formula	theory	remark	rate per path of hopping on the terrace (25 °C) [s⁻¹]	rate per path of hopping on the terrace (100 °C) [s⁻¹]	rate per path of hopping on the terrace (250 °C) [s⁻¹]	rate per path of hopping on the terrace (400 °C) [s⁻¹]
single Al adatom at an A step (with a square microfacet) of Cu(111)	transition-state theory on RPBE with r2SCAN+rVV10's prefactor	the same calculation in r2SCAN+rVV10 missed its lab check on barriers; only a scale, as the barrier is under 3 kT	6.5e+11	8.7e+11	1.2e+12	1.4e+12